PdNiO2 in R-3m, ε_biax = -0.5% in the (0001) plane; r2SCAN; out-of-plane strain normal to (0001): 0.267 %
Sn4Se3Te in R-3m, ε_biax = +0.75% in the (0001) plane; PBEsol; out-of-plane strain normal to (0001): -0.792 %
NaFeS3 in R-3, -1% biaxial strain in the (0001) plane; r2SCAN; out-of-plane strain normal to (0001): 0.944 %
Cs3TlF4 in R3m, ε_biax = +2% in the (0001) plane; HSE06; out-of-plane strain normal to (0001): -2.026 %
LaBiAl2O6 in R3, ε_biax = +1% in the (0001) plane; r2SCAN; out-of-plane strain normal to (0001): -0.416 %
Ba2LaRuO6 in R-3, ε_biax = +0.75% in the (0001) plane; HSE06 (remark: not the ground state); out-of-plane strain normal to (0001): -0.820 %
InAlPAs in R3m, ε_biax = +2% in the (0001) plane; r2SCAN; out-of-plane strain normal to (0001): -1.021 %
CaMgTe2 in R-3m, ε_biax = -3.6% in the (0001) plane; r2SCAN; out-of-plane strain normal to (0001): 2.463 %